{"compound": "InYGa", "space_group": "P-62m", "method": "BEEF-vdW", "DOS within ~0.4 eV of EF [states/eV per atom]": 0.583}